Computed values

Al in place of Ru at the RuAl(110) / TiN(111) (Ti-terminated) coincidence interface, one antisite in an interface area of 1.64 nm², surface-cell ratio 13:21, relative rotation 11.3°, mismatch accommodated in TiN (1.7%, -1.2%) / r2SCAN meta-GGA (remark: not checked against measurements; an idealized interface, with no sites tried inside the TiN; the conductor would break within itself first) / free-surface segregation energy from a substitutional site in bulk RuAl (negative if bound) (antisite atom on the TiN fracture surface): 0.76 eV